Simulation summary

initially bare anatase TiO2(001), after replacing 0.8 O per nm² by S (1.28 nm² cell) was studied in HSE06//r²SCAN+rVV10 (remark: the starting surface has a lower form), where its VBM of the upper half of the slab vs. vacuum equals -6.38 eV and its conduction band edge of the slab's upper half on the absolute (vacuum) scale equals -4.37 eV.